BEEF-vdW gives Co1 Nb1 in P6_3/mmc, #194 a density of states within about 0.4 eV of the Fermi level of 1.219 states/eV per atom.
DFT (PBEsol) gives the V(Ga)^{×} defect (4-fold site) in Cu4 Ga3 Sn1 Sr2 in P-4m2, #115 (30-atom supercell, elemental reference states) a defect formation energy of 1.27 eV.
HSE06 hybrid DFT predicts that the Cu5 La4 Y1 (110) surface in P4/mmm, #123 (d_slab = 7.5 Å) (remark: doubtful: it includes the strain energy of another functional's geometry) has a surface energy of 0.88 J/m².
r2SCAN meta-GGA predicts that a neutral N vacancy (site 4 of 5) in Nb5WCN5 in Cm (36-atom cell) has a mean outward shift of the defect site's first shell of neighbours of 0.001 Å and a largest shift of a host atom of 0.043 Å.
DFT-LDA gives the Mo1 O6 Ti1 V1 (100) surface in P4_2nm, #102 (d_slab = 9.4 Å) an electron affinity of 5.80 eV.
r²SCAN+rVV10 gives the (010) surface of LiMnF4 in P21/c (11.6 Å film) a theoretical band gap of 1.62 eV.
PBEsol+DMFT gives Ni4 O8 Si1 Sn1 in F-43m, #216 a largest lasting moment of a d shell in the paramagnet of 1.875 μB and a largest instantaneous moment of a d shell of 1.908 μB.
HSE06 hybrid DFT predicts that In2 Mg1 Rh3 in P-3m1, #164 has a density of states within about 0.4 eV of the Fermi level of 0.234 states/eV per atom.
DFT (PBEsol) predicts that MnSbS2Cl in Pnma (remark: not the ground state) has a largest spin moment on one atom of 4.309 μB.
SCAN+rVV10 gives the Si(Ga) defect (site 2 of 4) in Al1 Ga4 In1 P6 in Pmm2, #25 (1/8 substitution) a theoretical widest gap near the Fermi level of 1.307 eV and a theoretical gap between filled and empty levels of 0.000 eV.
r²SCAN+SOC gives the Mo(Zr) defect in Ag1 Pd1 Zr1 in P4/nmm, #129 (1/8 substitution) a substitution energy of 1.16 eV.
r2SCAN meta-GGA gives C substituting for N (site 5 of 7) in Hf4Ti3N7 in R3m (14.3% C) a density of states within about 0.4 eV of the Fermi level of 0.323 states/eV per atom.
OFR2 gives tetragonal Sr2CoMoO6 (remark: not the ground state) a density of states within about 0.4 eV of the Fermi level of 0.267 states/eV per atom, a spin polarisation near the Fermi level of -73.93 % and a largest spin moment on one atom of 2.593 μB.
r2SCAN meta-GGA gives the Ag2 Al1 Y3 (10-10) surface in P-3m1, #164 (d_slab = 4.4 Å) a mean distance to the nearest neighbour of 2.927 Å, a distance between the film's outermost nuclei of 2.900 Å and a shortest distance between two atoms of 2.867 Å.
PBEsol+DMFT predicts that Al1 Pd2 Pt1 in P4/mmm, #123 has a theoretical band gap of 0.00 eV.
HSE06+D3(BJ) gives a neutral Cu vacancy (11-fold site) in Cu2Te in Cmcm (36-atom cell) a density of states within about 0.4 eV of the Fermi level of 0.319 states/eV per atom.